DD-RSH-CAM predicts that phosphorus in an interstitial position (P$_{\mathrm{i}}$) in diamond-cubic Ge (remark: a lower state may be missing; this method missed its lab check) has a maximum stable charge state of 1 e and a lowest stable net charge of -1 e.